At the r2SCAN level, ZnGa4Al5 in Pmmm shows a field gradient Vzz (Zn) of -1.21 ×10²¹ V/m², a field gradient's asymmetry (Zn) of 0.24, a quadrupole coupling size (Zn) of 3.56 MHz and a highest NQR line (Zn) of 1.06 MHz.

According to r2SCAN, LaPdPtIn in No. 164 has a field gradient Vzz (La) of -7.76 ×10²¹ V/m², a field gradient's asymmetry (La) of 0.00, a quadrupole coupling size (La) of 38.6 MHz, a highest NQR line (La) of 8.28 MHz, a field gradient Vzz (Pd) of 3.67 ×10²¹ V/m² and a field gradient's asymmetry (Pd) of 0.00.

At the r2SCAN+rVV10 level, Na2TeCl5 in No. 63 shows a field gradient Vzz (Na) of -0.52 ×10²¹ V/m², a field gradient's asymmetry (Na) of 0.08, a quadrupole coupling size (Na) of 1.30 MHz, a highest NQR line (Na) of 0.649 MHz, a field gradient Vzz (Te) of -92.3 ×10²¹ V/m² and a field gradient's asymmetry (Te) of 0.04.

At the r2SCAN level, Y7Co4InGe12 in P4/m shows a field gradient Vzz (Co) of 3.40 ×10²¹ V/m², a field gradient's asymmetry (Co) of 0.41, a quadrupole coupling size (Co) of 34.6 MHz, a highest NQR line (Co) of 7.28 MHz, a field gradient Vzz (In) of -11.0 ×10²¹ V/m² and a field gradient's asymmetry (In) of 0.00.

According to r2SCAN, Sc4Sn2CN in No. 164 has a field gradient Vzz (Sn) of -34.9 ×10²¹ V/m², a field gradient's asymmetry (Sn) of 0.00, a field gradient Vzz (C) of 0.58 ×10²¹ V/m², a field gradient's asymmetry (C) of 0.00 and a field gradient Vzz (N) of 0.02 ×10²¹ V/m².

According to r2SCAN+rVV10, Ca3GeTe4 in No. 31 has a field gradient Vzz (Ge) of 6.99 ×10²¹ V/m², a field gradient's asymmetry (Ge) of 0.14, a quadrupole coupling size (Ge) of 33.1 MHz and a highest NQR line (Ge) of 5.51 MHz.

According to r2SCAN, CrRu5Al4 in No. 123 has a field gradient Vzz (Cr) of -2.50 ×10²¹ V/m², a field gradient's asymmetry (Cr) of 0.00, a quadrupole coupling size (Cr) of 9.08 MHz and a highest NQR line (Cr) of 4.54 MHz.

According to r2SCAN, CrAm6Si2S14 in No. 143 has a field gradient Vzz (Cr) of 0.85 ×10²¹ V/m², a field gradient's asymmetry (Cr) of 0.00, a quadrupole coupling size (Cr) of 3.09 MHz and a highest NQR line (Cr) of 1.55 MHz.

At the r2SCAN level, ordered Ba0.5Sr0.5CuSeF in No. 99 shows a field gradient Vzz (F) of -1.30 ×10²¹ V/m² and a field gradient's asymmetry (F) of 0.35.

According to r2SCAN, LiTeF5 in No. 9 has a field gradient Vzz (Li) of 0.046 ×10²¹ V/m², a field gradient's asymmetry (Li) of 0.97, a quadrupole coupling size (Li) of 0.044 MHz, a highest NQR line (Li) of 0.025 MHz, a field gradient Vzz (Te) of -44.0 ×10²¹ V/m² and a field gradient's asymmetry (Te) of 0.06.

According to r2SCAN, Cs3Na2ScF9 in No. 164 has a field gradient Vzz (Na) of -0.14 ×10²¹ V/m², a field gradient's asymmetry (Na) of 0.00, a quadrupole coupling size (Na) of 0.352 MHz, a highest NQR line (Na) of 0.176 MHz, a field gradient Vzz (Sc) of 0.07 ×10²¹ V/m² and a field gradient's asymmetry (Sc) of 0.00.

According to r2SCAN+rVV10, TaMo2Te2Se4 in No. 156 has a field gradient Vzz (Ta) of -14.2 ×10²¹ V/m², a field gradient's asymmetry (Ta) of 0.00, a quadrupole coupling size (Ta) of 1087 MHz and a highest NQR line (Ta) of 233 MHz.

According to r2SCAN+U+rVV10, CsBaCrCl6 in No. 149 has a field gradient Vzz (Cl) of 11.8 ×10²¹ V/m², a field gradient's asymmetry (Cl) of 0.23, a quadrupole coupling size (Cl) of 23.4 MHz and a highest NQR line (Cl) of 11.8 MHz.

At the r2SCAN level, MgRh4Zn2Sn in No. 166 shows a field gradient Vzz (Mg) of 0.01 ×10²¹ V/m², a field gradient Vzz (Zn) of 0.61 ×10²¹ V/m², a field gradient's asymmetry (Zn) of 0.00, a quadrupole coupling size (Zn) of 1.80 MHz, a highest NQR line (Zn) of 0.540 MHz and a field gradient Vzz (Sn) of -1.16 ×10²¹ V/m².

According to r2SCAN, Nb2Mn3Ga in No. 5 has a field gradient Vzz (Nb) of 2.81 ×10²¹ V/m², a field gradient's asymmetry (Nb) of 0.86, a quadrupole coupling size (Nb) of 21.7 MHz, a highest NQR line (Nb) of 3.39 MHz, a field gradient Vzz (Ga) of -2.69 ×10²¹ V/m² and a field gradient's asymmetry (Ga) of 0.15.

According to r2SCAN, Ge3Si2O(PO4)6 in P-31c has a field gradient Vzz (Si) of -0.55 ×10²¹ V/m², a field gradient's asymmetry (Si) of 0.00, a field gradient Vzz (P) of 3.33 ×10²¹ V/m² and a field gradient's asymmetry (P) of 0.40.

According to r2SCAN+rVV10, CsAgSe4 in No. 19 has a field gradient Vzz (Cs) of -4.41 ×10²¹ V/m², a field gradient's asymmetry (Cs) of 0.60, a quadrupole coupling size (Cs) of 0.365 MHz, a highest NQR line (Cs) of 0.075 MHz, a field gradient Vzz (Ag) of 6.30 ×10²¹ V/m² and a field gradient's asymmetry (Ag) of 0.82.

At the r2SCAN level, Mn2Rh4GaGe in R-3m shows a field gradient Vzz (Mn) of 0.12 ×10²¹ V/m², a field gradient's asymmetry (Mn) of 0.00, a quadrupole coupling size (Mn) of 0.954 MHz, a highest NQR line (Mn) of 0.286 MHz, a field gradient Vzz (Ga) of 0.12 ×10²¹ V/m² and a field gradient's asymmetry (Ga) of 0.00.

At the r2SCAN+U level, K2CoNpO6 in No. 139 shows a field gradient Vzz (K) of 0.139 ×10²¹ V/m², a field gradient's asymmetry (K) of 0.17, a quadrupole coupling size (K) of 0.203 MHz, a highest NQR line (K) of 0.102 MHz, a field gradient Vzz (Co) of -4.23 ×10²¹ V/m² and a field gradient's asymmetry (Co) of 0.29.

At the r2SCAN+rVV10 level, K3Ag2SnCl9 in P-3m1 shows a field gradient Vzz (Ag) of 1.37 ×10²¹ V/m², a field gradient's asymmetry (Ag) of 0.00, a field gradient Vzz (Sn) of -0.16 ×10²¹ V/m² and a field gradient's asymmetry (Sn) of 0.00.

At the r2SCAN level, Ti6CON in P42nm shows a field gradient Vzz (N) of 0.19 ×10²¹ V/m², a field gradient's asymmetry (N) of 0.61, a quadrupole coupling size (N) of 0.095 MHz and a highest NQR line (N) of 0.085 MHz.

According to r2SCAN, Ba2Au3As in No. 69 has a field gradient Vzz (As) of -15.9 ×10²¹ V/m², a field gradient's asymmetry (As) of 0.04, a quadrupole coupling size (As) of 119 MHz and a highest NQR line (As) of 59.6 MHz.

According to r2SCAN+rVV10, NaBaH in No. 129 has a field gradient Vzz (Na) of -0.12 ×10²¹ V/m², a field gradient's asymmetry (Na) of 0.00, a quadrupole coupling size (Na) of 0.306 MHz, a highest NQR line (Na) of 0.153 MHz, a field gradient Vzz (Ba) of 1.19 ×10²¹ V/m² and a field gradient's asymmetry (Ba) of 0.00.

At the r2SCAN level, Ti2RhN in No. 166 shows a field gradient Vzz (Ti) of -0.52 ×10²¹ V/m², a field gradient's asymmetry (Ti) of 0.00, a quadrupole coupling size (Ti) of 3.10 MHz, a highest NQR line (Ti) of 0.663 MHz, a field gradient Vzz (Rh) of 2.26 ×10²¹ V/m² and a field gradient's asymmetry (Rh) of 0.00.